* tetragonal TeO<sub>2</sub>H<sub>2</sub> [P4/mmm, #123], in the TeO<sub>2</sub>F<sub>2</sub> lattice: r2SCAN+D3(BJ) mean distance to the nearest neighbour 1.744 Å, mean distance from the H site to its first shell of neighbours 1.665 Å
* orthorhombic BaSrAgCuO<sub>4</sub> [Pmmm, #47], sheared by +1.2% between the [100] and [001] axes: DFT-r2SCAN mean distance to the nearest neighbour 2.150 Å, shortest distance from Ag to its first shell of neighbours 2.194 Å, longest distance from Ag to its first shell of neighbours 2.194 Å